{"compound": "Mg6Zn7", "space_group": "R-3m, #166", "method": "r²SCAN", "interband ε_2 at 0.5 eV": 147, "interband ε_2 at 0.75 eV": 96, "interband ε_2 at 1 eV": 80, "interband ε_2 at 1.25 eV": 64, "interband ε_2 at 1.5 eV": 49, "interband ε_2 at 2 eV": 24}
{"compound": "Pd2HfGe", "space_group": "Cmcm, #63", "method": "r²SCAN", "interband ε_2 at 0.5 eV": 34, "interband ε_2 at 0.75 eV": 20, "interband ε_2 at 1 eV": 9.6, "interband ε_2 at 1.25 eV": 13, "interband ε_2 at 1.5 eV": 23, "interband ε_2 at 2 eV": 19}
{"compound": "La2RhPd3P4", "space_group": "P-4m2, #115", "method": "r²SCAN", "interband ε_2 at 0.5 eV": 57, "interband ε_2 at 0.75 eV": 48, "interband ε_2 at 1 eV": 34, "interband ε_2 at 1.25 eV": 19, "interband ε_2 at 1.5 eV": 14, "interband ε_2 at 2 eV": 14}
{"compound": "Ba2AuAt", "space_group": "R-3m, #166", "method": "r2SCAN+rVV10", "interband ε_2 at 3 eV": 1.6, "interband ε_2 at 5 eV": 6.2}
{"compound": "Ta5NbRu6", "space_group": "Immm, #71", "method": "r²SCAN", "interband ε_2 at 3 eV": 26, "interband ε_2 at 5 eV": 16}
{"compound": "Mo2Ga3Al4", "space_group": "C2/m", "method": "r²SCAN", "interband ε_2 at 0.5 eV": 18, "interband ε_2 at 0.75 eV": 17, "interband ε_2 at 1 eV": 18, "interband ε_2 at 1.25 eV": 19, "interband ε_2 at 1.5 eV": 23, "interband ε_2 at 2 eV": 18}
{"compound": "Ac4RhPtBr2", "space_group": "P2/m, #10", "method": "r2SCAN+rVV10", "interband ε_2 at 3 eV": 7.1, "interband ε_2 at 5 eV": 6.0}
{"compound": "Ca2Mg3Pd", "space_group": "R-3m, #166", "method": "r²SCAN", "interband ε_2 at 3 eV": 4.0, "interband ε_2 at 5 eV": 2.7}